Calculated properties

compound; symmetry; case; theory; remark; result
amorphous InGaZnO4; -; "In atom (neighbours O at 2.10, 2.17, 2.21, 2.30 and 2.57 Å; nearest metal Zn at 3.05 Å; 1.95 Å from the defect) with the most spin in its sphere at an O vacancy holding one H (charge 0; as H on metal; the missing O was bonded to 2 In and 1 Zn; nearest metals In at 2.0 Å, In at 2.0 Å, Zn at 2.2 Å, Ga at 2.9 Å and Ga at 3.0 Å)"; HSE06 on r2SCAN geometries; "a learned potential made the glass; it may ionize in a larger cell; this form is never the stable one in HSE06"; "s contribution to the local spin moment in the PAW sphere 0.095 electrons; p component of the local spin magnetization in the PAW sphere 0.056 electrons; d-orbital spin population in the atom's PAW sphere 0.011 electrons"
amorphous Ga-Zn oxide (Ga:Zn = 1:2); -; "O atom (bonded to 1 Ga and 3 Zn; 2.46 Å from the defect) at an O vacancy (charge +2; the missing O was bonded to 1 Ga and 2 Zn; nearest metals Zn at 1.8 Å, Ga at 1.9 Å, Zn at 2.2 Å, Ga at 3.1 Å and Zn at 3.4 Å)"; HSE06 on r2SCAN geometries; "such values missed their lab check; a learned potential made the glass; includes a lasting rearrangement of the glass; the sign means little, as η is near 1"; C_Q(¹⁷O) -1.93 MHz
gaseous Te(NH2)(NHtBu)⁺; -; doublet, cation of: amido(tert-butylamido)tellurium; ωB97X-D3(BJ); the ion is at best metastable; zero-point energy correction 4.479 eV
first intermediate (IM1) of the aqueous Sn(OH)₃-OSn(OH)₃ + H₃PO₄ reaction (Sn–O cleavage, SnO₂ cluster model); -; "no further explicit waters, etchant at 1 mol/L, a path on which the metal first binds the new group; at this point: with the bond whole and a new group other than water on the metal"; ωB97M-V/SMD//B3LYP-D4; -; "Sn-O WBO (bond to leaving group) 0.69; charge of the central Sn in Knizia's intrinsic atomic orbital scheme 2.01 e; IAO atomic charge on the departing O atom -1.02 e"
amorphous indium gallium zinc oxide with an atomic ratio of In:Ga:Zn = 5:1:3; -; O atom (neighbours Zn at 2.01 Å (which has 5 O), In at 2.10 Å (6 O), In at 2.10 Å (5 O), In at 2.27 Å (6 O)), sample 6, generated by quenching, no defect introduced; r2SCAN ΔSCF; "not checked against measurements; a learned potential made the glass"; O 1s chemical shift in binding energy, referenced to the average of all O sites in the defect-free film -0.39 eV
CH₂CO* dissociating into CH₂* and CO* on Si-terminated RhSi (MnP type) (011) (indexed with b < a < c) precovered with 15.2 Si per square nanometre; -; surface cell area 1.58 nm²; RPBE//rev-vdW-DF2; the clean surface was searched harder than the layer; change in transition-state energy from the clean surface, with both energies relative to the gas 0.58 eV
NbAl3; I4/mmm; interstitial N, most stable site, N next to 5 Al and 1 Nb, N taken from N2 gas; r2SCAN; not checked against measurements; "solution energy E_sol excluding zero-point energy 0.70 eV; E_sol (with ZPE) 0.72 eV"
cubic yttrium(III) oxide; -; Al–H complex (Al_{Y}–Hᵢ), charge +2, spin 1/2, on the Y site with 6 O at a mean 2.28 Å, about C1 symmetry, nucleus: O with 1 Al at 1.82 Å and 3 Y at 2.38 to 2.60 Å, 2.93 Å from the atom with the most spin; HSE06; -; integrated p spin density inside the atomic PAW sphere 0.033 electrons
polar orthorhombic (Pca21) Hf0.5Zr0.5O2 with Ba on 6.25% of the cation sites and Nb on 12.5% of the cation sites; -; stress-free, one quasi-random Hf13Zr13Nb4Ba2O64 cell, uniform polarization reversal with the polar and spacer layers swapping roles; r2SCAN+rVV10; "not checked against measurements; another path to the same state is lower"; transition-state energy for polarization switching, relative to the initial polar state 66.2 meV per formula unit
monoclinic hafnium dioxide; P2₁/c; La–W complex (La_{Hf}–W_{Hf}), lowest-energy structure taken separately for each charge; HSE06; "the supercell may bias an open shell's anisotropy; it may have changed its form; not checked against measurements"; strain-induced shift in formation energy under -2% in-plane biaxial strain on (001), charge state q = 0 253 meV
a shorted capacitor of polar (Pca21) Hf0.5Zr0.5O2 (001) between Ta-ended TaN(111) electrodes; -; 8 cation planes thick, ordered alloy, rock-salt TaN strained to fit the film, abrupt single-domain model, polarization counted from cubic fluorite, with 1/2 O added and 1/2 H added for each outermost cation at its top interface, polarized away from the top interface, planes counted from the interface that the polarization points away from; r2SCAN+rVV10; "not checked against measurements; an electrode reconstructed"; "avg. cation Bader charge, cation plane no. 1 2.58 e; avg. cation Bader charge, cation plane no. 2 2.66 e; avg. cation Bader charge, cation plane no. 3 2.67 e; avg. cation Bader charge, cation plane no. 4 2.67 e; avg. cation Bader charge, cation plane no. 5 2.67 e; avg. cation Bader charge, cation plane no. 6 2.67 e"
titanium(III) nitride; Fm-3m; triangular-microfaceted close-packed step (B step) between Ti-terminated (111) terraces, step one layer high on the unreconstructed (553) vicinal surface (terrace width 11.2 Å), edge termination lowest in PBEsol energy at midway μ, least-coordinated atom Ti, 3-fold, N-rich by 0.67 atoms per period relative to bulk and terrace stoichiometry; LDA on rescaled PBEsol geometries; "the same calculation in r2SCAN+rVV10 missed its lab check; the unreconstructed terrace may be unstable against steps"; "step-edge formation energy per repeat (Δμ at the centre of the window between the elemental limits) -564 meV; formation energy per unit length of step edge (chemical potentials centered between the pure-element bounds) -190.8 meV/Å; step energy per repeat unit under Ti-rich conditions (Δμ_Ti = 0 relative to elemental Ti) 888 meV; step energy per repeat unit under N-rich conditions (Δμ_N = 0 relative to elemental N) -2016 meV"
the aqueous cleavage of the Ge-O bond of GeF3-OSiH3 (a cluster model of SiGe's oxide) by acid hydrolysis with H3O⁺; -; 3 further explicit waters, etchant at 1 mol/L, associative path; r2SCAN-D4/SMD//B3LYP-D4; "this method missed its lab check; no saddle was found, so a constrained structure stands in for it"; free energy of TS1 (Ge–O formation with H transfer) relative to the isolated reactants at 25 °C 32.4 kJ/mol
amorphous In-Ga-O with In:Ga = 1:5; -; "Ga atom (bonded to 5 O; 3.90 Å from the defect) at an O vacancy with one H 2.2 Å away (charge -1; as H on metal; the missing O was bonded to 3 Ga; the metals nearest to the vacant site are Ga at 1.5 Å, Ga at 1.6 Å, Ga at 2.2 Å, In at 3.2 Å and Ga at 3.4 Å)"; r2SCAN; "not checked against measurements; a learned potential made the glass; metals trap two of the electrons, and in HSE06 such forms are almost never as stable as charge +1; without the cell's charged background, about 0.2 eV higher per unit of positive charge; with the core hole its sign may differ"; "initial-state Ga 1s core-level binding energy shift relative to the Ga average in the defect-free film 0.34 eV; ΔE_B(Ga 1s, initial state) with respect to the same site in the defect-free cell -0.01 eV"
amorphous Ga-Zn-O with Ga:Zn = 5:1; -; "O atom (neighbours Ga at 1.84 Å (which has 4 O), Ga at 1.92 Å (4 O), Ga at 1.93 Å (4 O); 2.0 Å from the defect) at an O vacancy holding one H (charge +1; as H on metal; the missing O was bonded to 3 Ga; nearest metals Ga at 1.9 Å, Ga at 2.0 Å, Ga at 2.3 Å, Ga at 3.4 Å and Ga at 3.4 Å)"; LAK ΔSCF on r2SCAN geometries; "not checked against measurements; a learned potential made the glass; without the cell's charged background, about 0.2 eV higher per unit of positive charge"; O 1s chemical shift in binding energy, referenced to the average of all O sites in the defect-free film 0.56 eV
amorphous In-Ga-O with In:Ga = 2:1; -; "Ga atom (with a share of the trapped electrons; neighbours O at 1.86, 1.91 and 1.98 Å; nearest metal In at 2.62 Å; 2.75 Å from the defect) at an O vacancy holding one H (charge -1; as H on metal; the missing O was bonded to 2 In and 1 Ga; nearest metals In at 1.9 Å, In at 2.0 Å, Ga at 2.8 Å, In at 3.4 Å and In at 3.4 Å)"; r2SCAN; "such values missed their lab check; a learned potential made the glass; it may ionize in a larger cell; metals trap two of the electrons, and in HSE06 such forms are almost never as stable as charge +1; includes a lasting rearrangement of the glass"; "⁷¹Ga quadrupole coupling constant (C_Q) 29.9 MHz; electric field gradient asymmetry parameter 0.59"